| compound | symmetry | case | method | remark | result |
|---|---|---|---|---|---|
| the reactant complex of the gas-phase ligand exchange PtH(CH3)(CO)2 + AlH3 → PtH2(CO)2 + AlH2(CH3) | - | singlet | PW6B95-D3(BJ)//ωB97X-D3(BJ) | not checked against measurements | ΔH_298 with respect to the isolated reactants -47.0 kJ mol⁻¹ |
| gas-phase dissociation AsMe2(SiMe3) → AsMe(SiMe3) + CH3 | - | - | ωB97M-V//ωB97X-D3(BJ) | not checked against measurements | 0 K bond dissociation energy 2.68 eV |
| Ge(100)-(2×1) slab with one H per dimer atom, after 0.8 HF molecules per nm² are adsorbed | - | reaction HF(g) → HF(surface, split or whole), 1.28 nm² cell | RPBE//r²SCAN+rVV10 | r2SCAN+rVV10 missed its lab check on metals; a rebuilt layer, which a real surface needn't reach | cumulative average reaction energy up to this coverage, starting from zero -0.02 eV |
| aqueous reaction Si(NH2)2NH(SiH2NH)3 (ring cluster model of silicon nitride) + H3PO4 with Si–N cleavage at Si(NH2)2-NH | - | 3 further explicit waters, etchant at 1 mol/L, associative path | ωB97M-V/SMD//B3LYP-D4 | this method missed its lab check | ΔE_elec of the product complex vs. separated reactants -182.7 kJ mol⁻¹ |
| monoclinic HfO2 | P21/c | In on Hf's site next to Lu on Hf's site, net spin 1 μB at charge -1 and 0 μB at charge -2, in a metastable form at charge -1 | r2SCAN meta-GGA | one charge is never the lowest (negative U); the pair isn't bound at some charges; depends on the cell's size; such values missed their lab check | ħω_eff, charge state q = -1, along the -1/-2 configuration coordinate 24 meV; lattice relaxation energy in charge state -2, starting from the relaxed structure of charge state -1 0.34 eV; SHR in charge state -2, from the geometry of charge state -1 5.3; ħω_eff, charge state q = -2, along the -1/-2 configuration coordinate 30 meV; luminescence band width at 0 K for capture of an electron by the defect with charge -1 0.38 eV |
| amorphous In2O3 | - | O atom (bonded to 4 In; 3.67 Å from the defect) at interstitial H (charge +1; as a hydroxyl; nearest metals In at 2.6 Å, In at 2.6 Å, In at 2.6 Å, In at 2.7 Å and In at 2.8 Å) | r2SCAN meta-GGA | such values missed their lab check; a learned potential made the glass | C_Q (e²qQ/h) of ¹⁷O -1.86 MHz; quadrupolar asymmetry parameter ηQ 0.78 |
| cluster of 6 Mn atoms on the bare RuO2(110) surface | - | unreacted with the surface | r²SCAN+rVV10 | this method missed its lab check; a larger cell may hold a lower, longer shape; rests on an intact structure that is metastable against reacting with the surface; the slab's magnetism may be an artefact | total energy difference, heaped or upright configuration minus flat-lying configuration 1.43 eV |
| a shorted capacitor of polar (Pca21) Hf0.5Zr0.5O2 (111) between Ru(0001) electrodes | - | 6 cation planes thick, ordered alloy, hcp Ru strained to fit the film, abrupt single-domain model, polarization counted from cubic fluorite, with Sc in place of all the outermost cations and 1/2 O removed for each outermost cation at its top interface | r²SCAN+rVV10 | not checked against measurements; such voltages were far off in lab checks, mostly with the wrong sign | built-in voltage (ΦBn,top − ΦBn,bottom)/q at D = 0 0.25 V |